{"compound": "Nb2S", "space_group": "P4/nmm", "method": "rev-vdW-DF2", "near-Fermi-level density of states (DOS, window half-width ≈ 0.2 eV) [states/eV per atom]": 0.648}
{"compound": "CaZn2GaSi", "space_group": "I-4m2", "method": "GAM", "near-Fermi-level density of states (DOS, window half-width ≈ 0.2 eV) [states/eV per atom]": 0.177}